{"formula": "Hf5RhSb2 (hafnium rhodium antimonide)", "sg": "I4/mcm", "xc": "r2SCAN", "Fermi-level density of states [per eV per atom]": 0.92}
{"formula": "Hg(AsF6)Br", "sg": "P1", "xc": "r2SCAN+rVV10", "average Bader charge of Hg [e]": 1.02, "average Bader charge of As [e]": 3.25, "average Bader charge of Br [e]": -0.15, "average Bader charge of F [e]": -0.69}
{"formula": "Ca5AuZn4 intermetallic", "sg": "P4/mmm", "xc": "r2SCAN", "real part of the dielectric function at 633 nm": -4.1, "absorptive part ε2 of the complex permittivity for 633 nm light": 4.6}
{"formula": "C9H12N2O3", "sg": "P-1", "xc": "r2SCAN+rVV10", "convex hull distance ΔE_hull [meV atom⁻¹]": 158, "cohesion energy [eV per atom]": 4.77, "crystal density [g/cm3]": 1.49}
{"formula": "TlAgBaCl6", "sg": "P312", "xc": "r2SCAN+rVV10", "shortest Tl–Cl distance [angstrom]": 2.61, "shortest Ag–Cl distance [angstrom]": 2.72, "shortest Ba–Cl distance [angstrom]": 3.07}
{"formula": "Ba5As2PO", "sg": "Cmc21", "xc": "r2SCAN+rVV10", "me* along c [mₑ]": 0.92, "a-axis electron effective mass [mₑ]": 7.1, "electron m* (∥ b) [mₑ]": 12}
{"formula": "Rb2NaMnO4", "sg": "P21/m", "xc": "r2SCAN+U", "pressure derivative of the band gap [meV/GPa]": 12.1, "theoretical change in band gap per unit volumetric strain [eV]": -0.41, "theoretical logarithmic volume derivative of the minimum direct bandgap [eV]": -0.91, "logarithmic volume derivative of the magnetic moment": 0.08, "bulk modulus (K) [GPa]": 33.8}
{"formula": "Hf4Co3Al16", "sg": "P4/mmm", "xc": "r2SCAN", "CIELAB lightness": 78, "a*": 2, "b* (CIELAB color)": 3, "CIE 1976 a,b chroma": 3}
{"formula": "ReBr2Cl2", "sg": "C2/m", "xc": "r2SCAN+rVV10", "Re-projected spin moment magnitude from a calculation with spin-orbit coupling [μB]": 1.01}
{"formula": "Ba3Pb2(BO3)3Cl", "sg": "C2221", "xc": "r2SCAN", "electron effective mass [mₑ]": 2.30}
{"formula": "Y6GaSn2 intermetallic", "sg": "P-62m", "xc": "r2SCAN", "Fermi-level density of states [per eV per atom]": 0.41}
{"formula": "LaPtSb (lanthanum platinum antimonide)", "sg": "P63mc", "case": "Sb-121 Moessbauer spectrometry", "xc": "r2SCAN+rVV10", "Sb Mössbauer shift δ (w.r.t. InSb) [mm/s]": 1.97, "electric quadrupole interaction parameter eQV_zz for antimony [mm/s]": 4.97, "electric field gradient (EFG) Vzz at antimony nuclei [×10²¹ V/m²]": -11.3, "quadrupole asymmetry parameter for antimony": 0.00}
{"formula": "C7H6CuMo2N4O7", "sg": "P-1", "xc": "r2SCAN+rVV10", "electron mass 23° off the [1−1−1] direction [mₑ]": 20, "electron mass 17° off the [110] direction [mₑ]": 27, "electron mass 7° off the [101] direction [mₑ]": 47}
{"formula": "Cs2TiOF4", "sg": "Cmcm", "xc": "r2SCAN shifted to the HSE06 gap", "n (E ∥ a, λ = 589 nm)": 1.53, "refractive index nb at 589 nm": 1.63, "nc(589 nm)": 1.53}
{"formula": "Sr2BiO4 (strontium bismuth oxide)", "sg": "Pbam", "xc": "r2SCAN", "elastic constant C44 [GPa]": 57.0, "elastic constant C55 [GPa]": 40.1, "elastic constant C66 [GPa]": 50.3}
{"formula": "MgGaIO6", "sg": "P-31c", "xc": "r2SCAN", "electron effective mass in the ab plane [mₑ]": 0.44, "me* along c [mₑ]": 0.53}